Compound	Symmetry	Theory	Electrons per atom (filled shells, Pt 5d)	Band centre from the valence band top (filled shells, Pt 5d) [eV]	Electrons per atom (filled shells, Rh 4d)	Band centre from the valence band top (filled shells, Rh 4d) [eV]	Electrons per atom (filled shells, O 2p)	Band centre from the valence band top (filled shells, O 2p) [eV]
Rh<sub>3</sub>PtNa<sub>3</sub>O<sub>8</sub>	R-3m, no. 166	DFT (r2SCAN)	7.7	-4.33	7.3	-2.25	4.9	-4.42